DFT results

Pd2GeSi (P21), (100) surface, 14.8 Å film by r²SCAN (remark: doubtful: it includes the strain energy of another functional's geometry) -> surface energy 0.62 J/m2
Ga$_{3}$SeTe$_{2}$, neutral antisite Ga on the Te sublattice (GaTe) (site 1 of 4) in a sheet, 36-atom cell by GGA-PBEsol (remark: doubtful) -> work function 4.74 eV
ordered In$_{0.25}$Ga$_{0.75}$S (P3m1, No. 156), Cl substituting for S (ClS) (site 3 of 4), 1 in 16 by r²SCAN+D3(BJ) -> lattice constant a 3.623 Å, lattice constant c 16.03 Å, mean distance from the doped site to its 3 nearest neighbours 2.727 Å, change in volume per atom 0.186 %
ordered W$_{0.5}$Mo$_{0.5}$GeSi (C2/m, No. 12), (100) face, 16.0 Å film by PET-OMat-S (machine-learned potential) -> surface energy 1.62 J/m2
SeTeW (P6$_{3}$mc, No. 186) by optB88-vdW -> calculated widest gap near the Fermi level 0.801 eV, calculated gap between filled and empty levels 0.801 eV
HfSe$_{4}$Ta (P2/m, No. 10), freestanding sheet, 4 layers by GGA-PBEsol (remark: doubtful: the k-mesh, or the interpolation on it, may be too coarse) -> density of states within about 0.2 eV of the Fermi level 0.389 states/eV per atom
GaRu$_{3}$ (P6$_{3}$/mmc, No. 194), (0001) face, 4.4 Å film by RPBE -> net magnetic moment 0.00 μB/atom
AsInMo$_{6}$ (Pm$\bar{3}$, No. 200), neutral O at an interstitial site (O$_{i}$), 32-atom cell, from the pure elements by r²SCAN -> formation energy 0.94 eV
MoO$_{6}$V$_{3}$ (R3, No. 146) by vdW-DF (remark: doubtful: the result may owe much to the strain of another method's geometry) -> density of states within about 0.4 eV of the Fermi level 0.575 states/eV per atom, spin polarisation near the Fermi level 64.54 %
As$_{2}$Mn$_{2}$Sr (P$\bar{3}$m1, No. 164), neutral missing As atom (VAs), under -1.6% of biaxial strain in the (0001) plane (on the ordered crystal's own axes), 30-atom cell by GGA-PBE (remark: doubtful) -> density of states within about 0.4 eV of the Fermi level 0.417 states/eV per atom, spin polarisation near the Fermi level -0.11 %
MgNb2O5 (Cmcm), (001) surface, 14.7 Å film by GGA-PBE -> density of states within about 0.2 eV of the Fermi level 0.275 states/eV per atom
CNNb$_{2}$ (Imm2, No. 44) by GGA-PBEsol -> lattice constant a 3.023 Å, lattice constant b 10.81 Å, lattice constant c 5.223 Å, density 8.241 g/cm³, mean distance to the nearest neighbour 2.192 Å, shortest distance between two atoms 2.186 Å
3R-GaSe, freestanding sheet, 4 layers by HSE06@PBE (remark: doubtful) -> ionization energy 5.54 eV; vs experimental value: GaSe (phase not stated): ionisation energy = 5.4 eV
F$_{8}$Mg$_{3}$Ni (P2/m, No. 10), neutral missing F atom (VF) (site 3 of 4), 24-atom cell by r²SCAN -> net spin moment of the cell 3 μB, largest spin moment on one atom 1.504 μB
Ta3Nb2C5 (I4/mmm), B substituting for C (next to 4 Nb and 2 Ta), 10% B by GGA-PBEsol -> density of states within about 0.4 eV of the Fermi level 0.331 states/eV per atom
GeSi$_{3}$Sn$_{2}$ (P3m1, No. 156), (11$\bar{2}$0) face, 6.2 Å film, hydrogen-capped by PBE+D3 (remark: doubtful: it includes the strain energy of another functional's geometry) -> surface energy relative to the bulk and H2 molecules 0.306 J/m²
GaSeTeTl (R3m, No. 160), freestanding sheet, 3 layers by PBE+D3 -> calculated band gap 0.00 eV
ordered Hf$_{0.5}$Zr$_{0.5}$S$_{2}$ (C2/m, No. 12), freestanding sheet, 1 layer by CHGNet 0.3.0+D3(BJ) (machine-learned potential) -> cleavage energy 0.35 J/m2
AlO$_{3}$Sc (R32, No. 155), Ge substituting for Al (GeAl), 1 in 8 by r²SCAN -> substitution energy 5.90 eV
CNb (F$\bar{4}$3m, No. 216) by PET-MAD-S 1.6 (machine-learned potential) -> formation energy -0.14 eV/atom; vs experimental value: CNb (Fm-3m): formation enthalpy = -138.9 kJ/mol (298 K)
ordered Sn$_{0.25}$Si$_{0.25}$Ge$_{0.5}$ (R3m, No. 160), (11$\bar{2}$0) face, 8.2 Å film, hydrogen-capped by WC -> ionization energy 4.52 eV
delta-AuSn (P6$_{3}$/mmc, No. 194), (10$\bar{1}$0) face, 15.0 Å film by PBEsol+D3(BJ) -> density of states within about 0.2 eV of the Fermi level 0.427 states/eV per atom
ordered Mg$_{0.5}$Zn$_{0.5}$Se (P6$_{3}$mc, No. 186), (10$\bar{1}$0) face, 7.2 Å film by HSE06@PBE -> ionization energy 6.56 eV
Cs2TiBrICl4 (I4mm) by optB88-vdW -> mean electron effective mass 2.51 m_e
ordered Ga$_{0.25}$Al$_{0.75}$N (P3m1, No. 156), (11$\bar{2}$0) face, 6.3 Å film by PBE0@PBE -> ionization energy 7.11 eV
rocksalt SnTe (Fm$\bar{3}$m, No. 225), (001) face, 12.6 Å film by GGA-PBEsol (remark: doubtful: the k-points may have missed a band edge, or a crossing of bands) -> ionization energy 4.18 eV
Nb2S3Se (P3m1) by optB88-vdW (remark: doubtful) -> density of states within about 0.4 eV of the Fermi level 0.696 states/eV per atom
Na$_{2}$Se$_{3}$ (Cmc2$_{1}$, No. 36) by GGA-PBEsol -> hole mass (harmonic mean over directions) 0.508 m_e
PbS$_{2}$Sn (P4/mmm, No. 123), (110) face, 5.8 Å film by GGA-PBE -> ionization energy 4.23 eV
Cu$_{2}$Ti, (001)-cut slab, about 9 Å thick (on the ordered crystal's own axes), with Co for the outermost Cu by optB88-vdW -> work function 4.11 eV
ordered YSc$_{0.5}$In$_{0.5}$N$_{2}$ (I4/mmm, No. 139), (100) face, 4.8 Å film by r²SCAN+SOC (remark: doubtful: it includes the strain energy of another functional's geometry) -> surface energy 1.02 J/m2
ordered Cs$_{0.5}$K$_{0.5}$Br (R$\bar{3}$m, No. 166), (11$\bar{2}$0) face, 9.9 Å film by WC (remark: doubtful: it includes the strain energy of another functional's geometry) -> surface energy 0.18 J/m2